Simulation summary

| crystal | system | method | remark | Bader charge on the Fe atom [e] | total magnetisation [μ_B] |
|---|---|---|---|---|---|
| Fe_i in CDO (SiCOH), CH3/Si = 2/3 | net charge +1, mean of per-cell minimum-energy sites | DFT-r2SCAN | the glass is a bond-switching model | 0.84 | 3 |